DFT results

Crystal, System, Functional, Remark, Energy of the heaped or upright form less the flat-lying form [eV]
a 3-atom Sb cluster on monolayer 1T-SnS2, unreacted with the surface, rev-vdW-DF2, the same calculation in r2SCAN+rVV10 missed its lab check, 0.93
Fe4 cluster on Ti(0001), without surface reaction, r2SCAN+rVV10, this method missed its lab check; the slab's magnetism may be an artefact; its magnetic state differs between methods, 1.42
Re3 cluster on Ir(111), without surface reaction, RPBE, the same calculation in r2SCAN+rVV10 missed its lab check, 1.85
Mg2 adsorbed on single-layer 1T-PtSe2, without surface reaction, rev-vdW-DF2, the same calculation in r2SCAN+rVV10 missed its lab check, 0.41
Rh_4/m-HfO2(-111) with 2.3 terminal OH/nm² and 2.3 bridging OH/nm², without surface reaction, r2SCAN+rVV10, this method missed its lab check; rests on an intact structure that is metastable against reacting with the surface; the flat form isn't level, -0.69
Fe_5 cluster on the clean GaAs(110) surface, without surface reaction, r2SCAN+rVV10, "this method missed its lab check; a larger cell may hold a lower, longer shape; rests on an intact structure that is metastable against reacting with the surface; the heaped form may be barely stable, or a saddle; its magnetic state differs between methods; the flat form isn't level", -0.24
Re_2 cluster on the clean GaN(10-10) surface, without surface reaction, r2SCAN+rVV10, this method missed its lab check; rests on an intact structure that is metastable against reacting with the surface, 1.38
"Bi_3/(2×1)-O/Mo(110) (θ_O = 0.5 ML, O at 3-fold hollow sites)", without surface reaction, RPBE, the same calculation in r2SCAN+rVV10 missed its lab check, 1.29
Co_n (n = 3) on bare rutile-phase TiO2(110), without surface reaction, r2SCAN+rVV10, "this method missed its lab check; an atom lies within the surface; the lowest form lies wholly beneath the top layer; the two forms lie at unlike depths, so it's no preference of shape; depends on the slab's thickness", 0.77
a 4-atom Sn cluster on monolayer MoTe2, unreacted with the surface, HSE06+D3(BJ)//r2SCAN+rVV10, the same calculation in r2SCAN+rVV10 missed its lab check; the program warned about an electronic state, 0.85
Mn_4 cluster on the clean MgO(100) surface, without surface reaction, r2SCAN+rVV10, this method missed its lab check, -0.03
a 5-atom Sb cluster on bare TaC(100), unreacted with the surface, r2SCAN+rVV10, this method missed its lab check, 0.53